r²SCAN on HSE06 geometries gives a nitrogen–nitrogen defect pair (N_B–N_B) in hexagonal BN (at the measured lattice, charge -1, spin 1/2, about C1 symmetry, nucleus: N with 1 N at 1.40 Å and 1 B at 1.41 Å, 2.21 Å from the atom with the most spin) (remark: a lower, rearranged state exists) a C_Q(¹⁴N) of 5.16 MHz and a ∫(ρ↑ − ρ↓) dV over the atom's Voronoi cell of 0.222 electrons.
r²SCAN on HSE06 geometries predicts that a phosphorus–manganese defect pair (P_N–Mn_Ga) in alpha-GaN (charge +1, spin 3/2, about Cs symmetry, nucleus: N with 1 Mn at 1.89 Å and 3 Ga at 1.98 to 1.99 Å, 1.89 Å from the atom with the most spin) has a C_Q(¹⁴N) of 0.91 MHz and a ∫(ρ↑ − ρ↓) dV over the atom's Voronoi cell of -0.028 electrons.
r²SCAN on HSE06 geometries predicts that tungsten on the aluminum site in w-AlN (charge 0, spin 3/2, about Cs symmetry, nucleus: N with 3 Al at 1.86 to 1.88 Å and 1 W at 2.18 Å, 2.18 Å from the atom with the most spin) (remark: the ground state is unsure) has a C_Q(¹⁴N) of 0.22 MHz and a ∫(ρ↑ − ρ↓) dV over the atom's Voronoi cell of 0.152 electrons.
r²SCAN on HSE06 geometries predicts that cadmium on the silicon site in β-Si3N4 (charge 0, spin 1, about Cs symmetry, nucleus: N with 2 Si at 1.64 to 1.66 Å and 1 Cd at 2.03 Å, 3.41 Å from the atom with the most spin, mean of 2 alike) has a C_Q(¹⁴N) of -1.49 MHz and a ∫(ρ↑ − ρ↓) dV over the atom's Voronoi cell of 0.070 electrons.
PBEsol on HSE06 geometries predicts that a copper–nitrogen defect pair (Cu_i–N_O) in corundum (Al2O3) (charge +3, spin 3/2, about C1 symmetry, nucleus: N with 1 Cu at 1.93 Å and 4 Al at 1.96 to 2.27 Å, part of the defect and with the most spin) (remark: the sign means little, as η is near 1) has a C_Q(¹⁴N) of -3.80 MHz.
r²SCAN on HSE06 geometries predicts that a vacancy–nitrogen defect pair (V_C–N_C) in diamond (C) (charge 0, spin 1/2, about Cs symmetry, nucleus: N with 3 C at 1.47 to 1.48 Å, part of the defect, 2.74 Å from the atom with the most spin) (remark: may be spin-contaminated) has a C_Q(¹⁴N) of -6.61 MHz and a ∫(ρ↑ − ρ↓) dV over the atom's Voronoi cell of 0.025 electrons.
r²SCAN on HSE06 geometries gives Sc on Si's site in Si2N2O (Cmc21) (charge +1, spin 1, about C1 symmetry, nucleus: N with 2 Si at 1.73 Å and 1 Sc at 2.08 Å, 3.0 Å from the atom with the most spin) a C_Q(¹⁴N) of 4.36 MHz and a ∫(ρ↑ − ρ↓) dV over the atom's Voronoi cell of 0.626 electrons.
PBEsol on HSE06 geometries gives a nitrogen–germanium defect pair (N_O–Ge_La) in A-type La2O3 (charge +3, spin 1/2, on the O site with 4 La at a mean 2.39 Å, about C1 symmetry, nucleus: N with 1 O at 1.35 Å, 1 Ge at 1.91 Å and 2 La at 2.71 to 2.86 Å, part of the defect and with the most spin) (remark: the sign means little, as η is near 1) a C_Q(¹⁴N) of 3.92 MHz.